First-principles data

V₂N (divanadium nitride) (P3̄1m, #162), vacancy-mediated migration of Sb, on V's site, paired with a vacancy of V by RPBE on r²SCAN geometries (remark: not checked against measurements; the host rearranges differently round the pair and the lone vacancy) -> vacancy–solute binding energy, positive for attraction 2.04 eV
HF₂⁻-induced Si–O bond scission in Si(CH₃)₂(OH)–OSi(OH)₃ (low-k OSG cluster model) in aqueous solution, 3 further explicit waters, etchant at 1 mol/L, associative path by PBE0-D3(BJ)/SMD//B3LYP-D4 (remark: this method missed its lab check; no saddle was found, so a constrained structure stands in for it) -> free-energy change from the separated reactants to the second transition state (Si–O bond scission accompanied by hydrogen transfer) at 25 °C 75.5 kJ/mol
P21/c monoclinic Hf₀.₅Zr₀.₅O₂ in which S occupies 1.56% of the anion sites, stress-free, one quasi-random Hf16Zr16O63S cell by hybrid DFT (HSE06) (remark: not checked against measurements) -> calculated VBM–CBM gap (counting any defect levels) 4.51 eV
tantalum aluminum carbide (Ta₂AlC) (P6₃/mmc, #194), vacancy-mediated migration of Ca, starting from Ca on Al's site and a vacancy of Al, whose lowest pair has Ca moved to Ta's site by PBEsol on r²SCAN geometries (remark: the same calculation in r2SCAN missed its lab check; an upper bound) -> diffusion activation energy at constant vacancy concentration 0.81 eV
HfSiO₄ (hafnium silicate) (I4₁/amd, #141), vanadium on the Hf site, charge -2, spin 3/2, about C2v symmetry, nucleus: Si with 4 O at 1.61 to 1.63 Å, 2.73 Å from the atom with the most spin by r²SCAN on HSE06 geometries (remark: the isotropic part lacks core polarization) -> isotropic part of the ²⁹Si hyperfine tensor -1.43 MHz, b(²⁹Si) (A∥ = a + 2b) -0.68 MHz
H-occupied O vacancy in amorphous In-Nb oxide with In:Nb = 5:1, mean over sites, Fermi level at the conduction band minimum, against ½O2 and ½H2 by HSE06 (relaxed in HSE06) (remark: a learned potential made the glass; not checked against measurements; single trapped electrons weren't searched, and may be lower in hybrids; some of its traps are shallow in r2SCAN, and may ionise in a larger cell) -> energy required to form the defect in charge state -1 4.37 eV
α-cristobalite SiO2(101) with 4.9 single silanols per nm², band of the wag of NH2 bonded to Hf (one mode per cell) at the reacting site after the step O-HfBr3* + NH3 → O-HfBr2(NH2)* + HBr (earlier: HfBr4 binds at O-H and loses Br as HBr), 1.6 nm² cell by rev-vdW-DF2 (remark: such values missed their lab check in r2SCAN+rVV10; the product may have lower forms; less sure, as it couples to atoms that were held) -> harmonic frequency 515 cm⁻¹
Ca and Hf co-doped wurtzite AlN (16.7% and 16.7% of cation sites, respectively), (0001) film at -2% biaxial strain, one quasi-random Al32Ca8Hf8N48 cell, uniform polarization reversal through the layered hexagonal structure by r²SCAN+rVV10 (remark: this method missed its lab check; real films switch at far lower fields) -> forward intrinsic coercive field (maximum-slope estimate from the switching path) 36.2 MV/cm, backward intrinsic coercive field (maximum-slope estimate from the switching path) 36.5 MV/cm
IrSi (Pnma), dissolved Ti, rich limits set by the pure elements or spontaneous vacancies, ignoring other compounds by RPBE on r²SCAN geometries (remark: not checked against measurements) -> activation energy for interstitial diffusion at equilibrium under Ir-rich conditions, referenced to the most stable site 3.08 eV, activation energy for interstitial diffusion at equilibrium under Si-rich conditions, referenced to the most stable site 3.54 eV
freestanding HfO₂ membrane with (111) faces and 6 cation layers, derived from the polar oIII polymorph (Pca2_1), polar axis c, with 1 × (OH⁻ added on the positive face and H⁺ added on the negative face), doped with 2 N for O and 1 O vacancy per 45 Å² cell, dopants in the outermost cation layer at the polarization's positive face by LDA on r²SCAN+rVV10 geometries (remark: not checked against measurements; includes a lasting rearrangement of the host; sensitive to the arrangement of H) -> change in the vacuum level difference across the slab relative to the undoped slab (positively polarised face minus negatively polarised face) -0.01 eV
gaseous GeF2Cl, name: chlorodifluorogermyl radical by binary-encounter-Bethe (BEB) theory on G0W0 levels//ωB97X-D3(BJ) (remark: not checked against measurements) -> total electron-impact ionization cross section at 100 eV 8.17 Å², total electron-impact ionization cross section at 200 eV 6.86 Å², total electron-impact ionization cross section at 500 eV 4.23 Å², total electron-impact ionization cross section at 1000 eV 2.62 Å²
vacant O site near the amorphous SiO₂/monolayer MoS₂ interface, 3.5 Å into the amorphous SiO2 from interface 2, at a site bonded to 2 Si by HSE06+D3(BJ) (remark: one site in one model; a metastable level; includes a wider rearrangement of the stack; not converged with the cell's size; this method missed its lab check) -> (+1/0) charge transition level above the VBM of amorphous SiO₂ 2.77 eV, trap depth below the conduction band of amorphous SiO₂, +1/0 transition 4.70 eV
bimolecular gas-phase exchange HfH₂Cl₂ + BH₃ → HfH₃Cl + BH₂Cl by ωB97X-D3(BJ) -> entropy change of the reaction at 298 K and 1 bar 9.5 J/(mol K), ΔZPE of reaction -2.0 kJ/mol
Si-N bond-breaking reaction in wet etching of silicon nitride by aqueous F⁻ (cluster model Si(OH)₃-NHSiH₃), 4 further explicit waters, etchant at 1 mol/L, associative path by ωB97M-V/SMD//B3LYP-D4 (remark: this method missed its lab check) -> electronic energy of the reactant complex relative to the isolated reactants -62.4 kJ/mol, electronic energy of the first transition state (Si-F bond formation) relative to the separated reactants -38.9 kJ/mol, E_el(INT1, adduct) − E_el(separated reactants) -54.4 kJ/mol, electronic energy of TS2 (H transfer) relative to the separated reactants -15.3 kJ/mol, electronic energy of the addition intermediate Int2 relative to the separated-reactant asymptote -26.3 kJ/mol, TS3 electronic energy (H transfer, vs. free reactants) -20.0 kJ/mol
interstitial-mechanism diffusion of F along the Σ5 (310)/[001] symmetric tilt grain boundary of IrAl (CsCl type) by DFT (r2SCAN) (remark: not checked against measurements) -> defect formation energy at the boundary minus that of the same defect in bulk IrAl -3.84 eV
clean CuO(111), reaction Cu* + 2 HCl(g) + TMEDA(g) → Cu vacancy holding 2 H + CuCl2(TMEDA)(g) (TMEDA = tetramethylethylenediamine) at a top Cu atom (originally bonded to 3 O), 1.39 nm² cell by HSE06-D3(BJ)//r²SCAN+rVV10 (remark: not checked against measurements; another spin state is close in energy; r2SCAN+rVV10 distorts this crystal's cell) -> overall reaction energy, normalized per atom removed -2.23 eV
GaAl3P4 (P-43m), As on Ga's site, an ordered alloy by hybrid DFT (HSE06) -> double donor level (+2/+1) above E_v 0.89 eV, double donor level (+2/+1) below E_c 1.41 eV, donor level (+1/0) above E_v 1.33 eV, donor level (+1/0) below E_c 0.97 eV
the reaction CO* → C* + O* on Si/Ti-terminated C54-TiSi2(131) (axes a < b < c) by harmonic transition-state theory on RPBE//rev-vdW-DF2 -> lg(k_fwd/s⁻¹) at 200 °C 1.1, lg(k_fwd/s⁻¹) at 300 °C 3.1, lg(k_fwd/s⁻¹) at 400 °C 4.6, log10 of the probability of reaction per surface impingement from the gas at 300 °C -3.1
polar orthorhombic (Pca21) Hf0.5Zr0.5O2 with Sc on 9.38% of the cation sites and V on 9.38% of the cation sites, stress-free, one quasi-random Hf13Zr13Sc3V3O64 cell by r²SCAN+rVV10 -> effective coordination number of V 4.4, average length of bonds to V 1.813 Å, effective coordination number of O 3.1, average length of bonds to O 2.079 Å
monoclinic (P21/c) Hf0.5Zr0.5O2 with Ba on 6.25% of the cation sites and compensating vacancies on 3.12% of the O sites, clamped to the polar phase's (111) plane at +2% biaxial strain, in its own lowest orientation, one quasi-random Hf15Zr15Ba2O62 cell by r²SCAN+rVV10 (remark: not checked against measurements; the polar phase is strongly distorted) -> energy difference from the polar Pca2_1 film, E − E_film(Pca2_1) -4.3 meV per formula unit
h-boron nitride (P6₃/mmc, #194), Al on the B site adjacent to Si on the B site (Al_B–Si_B), at the measured lattice, charge 0, spin 1/2, about C1 symmetry, nucleus: N with 2 B at 1.43 to 1.44 Å and 1 Si at 1.71 Å, 1.71 Å from the atom with the most spin by hybrid DFT (HSE06) -> integrated p spin density inside the atomic PAW sphere 0.032 electrons
SiH₃SiH₂* on Br-precovered Mo(321), 6.3 Br nm⁻², 1.11 nm² cell by optB88-vdW//rev-vdW-DF2 (remark: the same calculation in rev-vdW-DF2 missed its lab check on clean surfaces; the layer rearranges into a higher form than its reference, and a lower one may exist; an adsorbate has partly split; an adsorbed state may be short-lived) -> change in adsorbate binding energy from the clean surface (positive = weakened, negative = strengthened) 1.85 eV
diamond-cubic germanium (Fd3̄m, #227), interstitial Ti (Tiᵢ), at the measured lattice, charge +1, spin 3/2, about Td symmetry, nucleus: Ge with 4 Ge at 2.45 Å, 6.19 Å from the atom with the most spin, mean of 12 alike by r²SCAN on HSE06 geometries -> Voronoi atomic spin population ρ 0.005 electrons
2H-tungsten diselenide, Nb on the W site adjacent to a Se vacancy (Nb_W–V_Se), 2H polytype, at the measured lattice, charge -1, atom: Nb with 5 Se at 2.54 to 2.57 Å and 4 W at 3.11 to 3.27 Å, part of the defect by HSE06 ΔSCF on r²SCAN geometries (remark: such values missed their lab check, which had only other elements) -> Nb 3d core-level shift with respect to Nb_W in the -1 charge state 0.10 eV
Zr(cyclo[CCHCHCHCH])CpCl2 adsorbed on Al-terminated D023-ZrAl3(110) by r²SCAN+rVV10//rev-vdW-DF2 (remark: the same calculation in rev-vdW-DF2 missed its lab check) -> ΔE_form (ref. Zr(s), CH₄(g), HCl(g), H₂(g)) 6.64 eV
RuHF₄(ads) → RuF₄(ads) + H(ads) on RuAl(110) with mixed Al/Ru termination by harmonic transition-state theory on RPBE//rev-vdW-DF2 -> lg(k_fwd/s⁻¹) at 200 °C 12.4, lg(k_fwd/s⁻¹) at 300 °C 12.7, lg(k_fwd/s⁻¹) at 400 °C 12.8, log10(k_rev/s⁻¹) at 300 °C, per site at unit coverages 7.6
wurtzite beryllium oxide, Ti diffusing interstitially, path: the lowest for long-range travel within one plane, charge +2 by DFT (r2SCAN) (remark: the supercell may bias an open shell's anisotropy; not checked against measurements) -> slope of migration energy vs. tensile biaxial strain in the (001) plane 82 meV/%, lowest (signed) strain coefficient of the migration energy among orientations, under uniaxial tension along [100] -20 meV/%, (∂E_m/∂ε)_max over orientations, uniaxial stress along [100], tension positive 70 meV/%
bimolecular gas-phase exchange IrF₆ + In(CH₃)₃ → Ir(CH₃)F₅ + In(CH₃)₂F by ωB97X-D3(BJ) -> r(Ir–C) for the bond formed in the first product 2.06 Å, MBO of the newly formed Ir–C bond in product 1 0.98, q_Hirshfeld(Ir) in product 1 0.80 e, In–F internuclear separation for the new bond in the second-listed product 1.98 Å, Mayer bond index for the In-F bond formed in the second product 0.78, Hirshfeld partial charge q(In) in the second product 0.68 e
elementary step *SiClF₃ → *SiF₃ + *Cl on the Ni/Si-terminated (010) facet of NiSi in the cell setting with b < a < c by r²SCAN+rVV10//rev-vdW-DF2 (remark: the same calculation in rev-vdW-DF2 missed its lab check) -> forward activation barrier from the adsorbed reactant 0.42 eV, transition-state level on the energy profile, with the gas-phase reactant as zero 0.10 eV
amorphous phase of In-Ga-Zn-O with 2:3:1 cation stoichiometry, O atom (bonded to 3 Ga at 1.82 to 1.91 Å), defect-free, quenched sample 6 by DFT (r2SCAN) (remark: such values missed their lab check; a learned potential made the glass) -> nuclear quadrupole coupling constant C_Q of ¹⁷O 5.10 MHz, quadrupolar asymmetry parameter η_Q 0.38
gaseous GaF(OH), name: fluoro(hydroxo)gallium by binary-encounter-Bethe (BEB) theory on G0W0 levels//ωB97X-D3(BJ) (remark: not checked against measurements) -> electron ionization (EI) cross-section peak energy 100 eV
amorphous In-Zn-O with In:Zn = 1:2, O atom (bonded to 1 In and 4 Zn; to 1 In and 3 Zn without the defect; 3.79 Å from the defect) at an O vacancy holding one H (charge +1; as H on metal; the missing O was bonded to 3 In and 2 Zn; nearest metals Zn at 1.9 Å, In at 2.1 Å, In at 2.5 Å, In at 2.7 Å and Zn at 2.7 Å) by DFT (r2SCAN) (remark: not checked against measurements; a learned potential made the glass; without the cell's charged background, about 0.2 eV higher per unit of positive charge; with the core hole its sign may differ) -> ΔE_B(O 1s, initial state) with respect to the pristine-film O average -0.38 eV, O 1s binding energy shift in the initial-state approximation, relative to the same atom without the defect -0.45 eV